Formula & Symmetry & System & Functional & Remark & Work function [eV] \\
\hline
Nb3Ga2C & P4132 & (001) surface, 8.8 Å film & SOGGA & - & 3.9 \\
NiFe & - & (110)-cut slab, about 10 Å thick ({110} on the underlying cubic axes) & DFT-PBEsol & - & 4.3 \\
Co$_{5}$Cu$_{2}$(100) slab & Immm & 3.7 Å film & DFT-PBEsol & - & 4.5 \\
Mg$_{4}$IrPdIn$_{2}$(11$\bar{2}$0) slab & P$\bar{6}$m2 & 11.5 Å film & HSE12 & - & 4.2 \\
BaAg2Al & P63/mmc & (10-10) surface, 11.9 Å film & DFT-HSE06 & - & 2.8 \\
ordered Ta$_{0.5}$Nb$_{0.5}$W$_{0.5}$Mo$_{0.5}$ & - & (110)-cut slab, about 9 Å thick, with Ru for the outermost Mo & optPBE-vdW & - & 4.6 \\
NbMo(110) slab & Pm$\bar{3}$m & 11.3 Å film & WC & - & 4.2 \\
Zr$_{2}$VC(10$\bar{1}$0) slab & P6$_{3}$/mmc & 11.1 Å film & DFT-PBEsol & doubtful & 3.6 \\
TiRhCu$_{2}$(100) slab & I4/mmm & 7.1 Å film & WC & - & 4.2 \\
MoPt$_{2}$Si$_{2}$Ge & - & (010)-cut slab, about 9 Å thick (on the ordered crystal's own axes) & MS-PBEl & - & 4.1 \\
Hf$_{3}$NbCN$_{2}$(010) slab & Imm2 & 4.5 Å film & DFT-PBEsol & - & 3.0 \\
ScPdNiGa & F-43m & (110) surface, 6.5 Å film & DFT-HSE06 & - & 4.1 \\
Y3RuAl3Sn2 & P-62m & (10-10) surface, 12.4 Å film & DFT-PBEsol & - & 3.4 \\
Ta$_{4}$GaGeC$_{2}$(11$\bar{2}$0) slab & P$\bar{6}$m2 & 7.9 Å film & DFT-HSE06 & - & 4.1 \\
Ti4C2O & C2/m & (001) surface, 4.6 Å film & optB88-vdW & - & 4.4 \\
La2NiAl4Ge2 & I4/mmm & (101) surface, 16.6 Å film & vdW-DF3-opt1 & - & 3.7 \\
BaMnN$_{3}$ & - & (100)-cut slab, about 8 Å thick (on the ordered crystal's own axes), with Tc for the outermost Mn & HISS & - & 3.8 \\
ScTiIrNi(110) slab & F$\bar{4}$3m & 4.4 Å film & r2SCAN+rVV10 & - & 3.7 \\
CaAuInGa(100) slab & C2/m & 10.4 Å film & DFT-r2SCAN & - & 3.2 \\
Sc$_{5}$AuCu$_{4}$(110) slab & P4/mmm & 9.2 Å film & DFT-r2SCAN & - & 3.6 \\
WRh3 & Pmmn & (100) surface, 4.3 Å film & DFT-r2SCAN & - & 5.1 \\
TiAl & Pmma & (010) surface, 17.4 Å film & mBEEF & - & 4.1 \\
Ni$_{3}$Sb(100) slab & I4/mmm & 9.2 Å film & EV93 & - & 4.1 \\
Sc$_{6}$Se$_{5}$S(010) slab & C2/m & 17.1 Å film & DFT (LDA) & - & 3.4 \\
Mg$_{3}$RuRh$_{2}$Sn$_{3}$(10$\bar{1}$0) slab & P$\bar{6}$2m & 6.5 Å film & DFT-PBEsol & - & 4.2 \\
MgCu$_{6}$Zn$_{6}$(10$\bar{1}$1) slab & P6/mmm & 11.4 Å film & DFT-r2SCAN & - & 4.5 \\
Hf$_{2}$CuGa(110) slab & Fm$\bar{3}$m & 9.2 Å film & mBEEF & - & 4.3 \\
YSc$_{2}$N$_{3}$(100) slab & P4/nmm & 8.2 Å film & DFT-PBEsol & - & 2.5 \\
HfTeSe$_{4}$ & - & Br-for-Se substitution (BrSe) (next to 2 Hf and 1 Te) in a sheet, 1 in 24 & r2SCAN+rVV10 & doubtful & 4.5 \\
In$_{2}$Cu$_{2}$Sn(001) slab & C2/c & 5.7 Å film & HSEsol & - & 4.4 \\
YRu$_{4}$Sn$_{6}$(001) slab & I$\bar{4}$2m & 14.7 Å film & r2SCAN+SOC & - & 4.7 \\
LaAu$_{2}$(110) slab & Imma & 7.8 Å film & DFT-HSE06 & - & 3.3 \\